First-principles data

| Compound | Space group | System | Method | Longest distance from O to its first shell of neighbours [Å] | Strain normal to the (100) plane [%] |
|---|---|---|---|---|---|
| orthorhombic CoVO4 | #65 | +2% biaxial strain in the (100) plane | PBE | 1.959 | -0.736 |